Calculated properties

- Cu₅Au₆Sb [#10]: r²SCAN mean Bader charge (Cu) 0.36 e, mean Bader charge (Au) -0.39 e, mean Bader charge (Sb) 0.51 e
- Rb₄CdV₅O₁₅Cl [#75]: r²SCAN mean Bader charge (Rb) 0.89 e, mean Bader charge (Cd) 1.39 e, mean Bader charge (V) 2.26 e, mean Bader charge (O) -1.04 e, mean Bader charge (Cl) -0.73 e